Calculated properties

According to r²SCAN+U, MgNiZrO4 in P4/nmm has a density of 5.27 g/cm³ and an energy above competing phases of 172 meV/atom. At the DFT (r2SCAN) level, BaY<sub>3</sub>Si<sub>2</sub> in C2/m shows a density of 3.95 g/cm³, an energy above competing phases of 30 meV/atom, a cohesive energy of 4.60 eV/atom and a states at Fermi level of 0.49 per eV per atom. At the DFT (r2SCAN) level, SrSn<sub>2</sub>As<sub>2</sub> in R-3m shows a density of 5.63 g/cm³, a cohesive energy of 3.44 eV/atom and a states at Fermi level of 0.012 per eV per atom. According to DFT (r2SCAN), TiNbMn4 in P63mc (no spin) has a density of 7.90 g/cm³, a cohesive energy of 3.92 eV/atom and a states at Fermi level of 1.551 per eV per atom. According to DFT (r2SCAN), MgRh in P2<sub>1</sub> (no spin) has a density of 6.63 g/cm³, a cohesive energy of 3.90 eV/atom and a states at Fermi level of 0.892 per eV per atom. According to r²SCAN+U, Ga<sub>2</sub>O<sub>3</sub> in I2<sub>1</sub>2<sub>1</sub>2<sub>1</sub> has a density of 5.97 g/cm³. In the lab, Ga2O3 (α, R-3c) shows a density of 6.44 g/cm³ (X-ray density). At the r²SCAN+U level, Cu3MnRh4O9 in P-6m2 shows a density of 6.80 g/cm³ and an energy above competing phases of 27 meV/atom. At the DFT (r2SCAN) level, CrMn<sub>2</sub>Pd in I-4m2 shows a density of 7.53 g/cm³, an energy above competing phases of 51 meV/atom, a cohesive energy of 3.73 eV/atom and a states at Fermi level of 0.47 per eV per atom. At the DFT (r2SCAN) level, Ba<sub>2</sub>Y<sub>2</sub>S<sub>5</sub> in I4/mmm shows a density of 3.72 g/cm³, an energy above competing phases of 331 meV/atom and a cohesive energy of 5.15 eV/atom. According to r²SCAN+rVV10, FeGeTe<sub>3</sub> in Pca2<sub>1</sub> has a density of 6.87 g/cm³, an energy above competing phases of 121 meV/atom and a cohesive energy of 3.27 eV/atom. According to r²SCAN+rVV10, Ag2CuSbO4 in Cmmm, no. 65 has a density of 6.85 g/cm³, an energy above competing phases of 172 meV/atom, a cohesive energy of 3.86 eV/atom and a states at Fermi level of 0.13 per eV per atom. At the DFT (r2SCAN) level, TiPd<sub>3</sub>Si<sub>3</sub> in P2<sub>1</sub>/m (no spin) shows a density of 7.19 g/cm³, a cohesive energy of 5.02 eV/atom and a states at Fermi level of 0.359 per eV per atom. According to DFT (r2SCAN), ZnScO in I4/mmm has a density of 4.76 g/cm³, an energy above competing phases of 333 meV/atom, a cohesive energy of 4.75 eV/atom and a states at Fermi level of 0.44 per eV per atom. According to DFT (r2SCAN), LuTh<sub>3</sub>Cr<sub>8</sub>Al<sub>6</sub>C<sub>6</sub> in Cm has a density of 7.22 g/cm³, an energy above competing phases of 32 meV/atom, a cohesive energy of 5.19 eV/atom and a states at Fermi level of 0.27 per eV per atom. According to DFT (r2SCAN), Nd<sub>2</sub>PdPb in Pmn2<sub>1</sub> has a density of 8.82 g/cm³, an energy above competing phases of 46 meV/atom and a states at Fermi level of 0.49 per eV per atom. At the DFT (r2SCAN) level, BeNb3O6 in Cmc21 shows a density of 5.71 g/cm³, an energy above competing phases of 148 meV/atom, a cohesive energy of 6.59 eV/atom and a states at Fermi level of 0.19 per eV per atom. According to r²SCAN+rVV10, NaInS2 in I-42d has a density of 3.26 g/cm³ and a cohesive energy of 3.54 eV/atom. According to DFT (r2SCAN), Ti2V4CoGa3 in R3m has a density of 6.65 g/cm³, a cohesive energy of 4.40 eV/atom and a states at Fermi level of 0.369 per eV per atom. According to r²SCAN+rVV10, Y<sub>2</sub>Mg<sub>3</sub>P<sub>4</sub> in P3m1 has a density of 3.32 g/cm³, an energy above competing phases of 33 meV/atom, a cohesive energy of 4.40 eV/atom and a states at Fermi level of 0.06 per eV per atom. According to DFT (r2SCAN), Sr<sub>3</sub>AuPO<sub>2</sub> in Pmma has a density of 5.86 g/cm³, an energy above competing phases of 192 meV/atom and a cohesive energy of 4.51 eV/atom. According to r²SCAN+rVV10, MgSn<sub>2</sub>Sb<sub>2</sub> in P-3m1 (no spin) has a density of 5.46 g/cm³, a cohesive energy of 3.01 eV/atom and a states at Fermi level of 0.081 per eV per atom. At the r²SCAN+rVV10 level, MgGe<sub>2</sub>Se<sub>5</sub> in Cc shows a density of 4.23 g/cm³, an energy above competing phases of 157 meV/atom and a cohesive energy of 3.38 eV/atom. According to r²SCAN+rVV10, BiSb<sub>2</sub>S<sub>5</sub> in C2/m has a density of 4.99 g/cm³, an energy above competing phases of 58 meV/atom and a cohesive energy of 3.22 eV/atom. At the DFT (r2SCAN) level, LaSmSiO<sub>5</sub> in I4/mmm shows a density of 6.49 g/cm³ and an energy above competing phases of 229 meV/atom. Measurements on LaSmSiO5 (P21/c) find a density of 6.1 g/cm³ (solid solution). According to DFT (r2SCAN), YNbO<sub>4</sub> in I4<sub>1</sub>/amd has a density of 4.67 g/cm³, an energy above competing phases of 121 meV/atom and a cohesive energy of 6.99 eV/atom. Experimentally, YNbO4 (C2/c) has a density of 5.52 g/cm³. According to DFT (r2SCAN), ZnO in Cmmm has a density of 6.37 g/cm³, an energy above competing phases of 150 meV/atom and a cohesive energy of 3.64 eV/atom. Experiment gives ZnO (P63mc) a cohesive energy of 174 kcal/mol. Experiment gives ZnO (phase not stated) a density of 5606 kg/m³ (hexagonal). According to r²SCAN+U, CoNbF<sub>6</sub> in P-1 has a density of 3.99 g/cm³ and an energy above competing phases of 39 meV/atom. According to DFT (r2SCAN), Sr<sub>2</sub>VO<sub>4</sub>F in Pbca has a density of 4.01 g/cm³, an energy above competing phases of 50 meV/atom and a cohesive energy of 5.87 eV/atom. According to DFT (PBEsol), Co<sub>4</sub>AgZn<sub>5</sub> in C222<sub>1</sub> has a density of 8.94 g/cm³, an energy above competing phases of 41 meV/atom and a states at Fermi level of 0.46 per eV per atom. According to r²SCAN+rVV10, Si<sub>3</sub>As<sub>2</sub>S<sub>3</sub> in P4<sub>2</sub>/mnm has a density of 2.29 g/cm³, an energy above competing phases of 72 meV/atom and a cohesive energy of 4.12 eV/atom. According to r²SCAN+rVV10, Cs2TlErBr6 in P21/c has a density of 4.77 g/cm³ and an energy above competing phases of 17 meV/atom. At the DFT (r2SCAN) level, KBaNiIrO6 in C2/m shows a density of 6.48 g/cm³ and a cohesive energy of 4.73 eV/atom.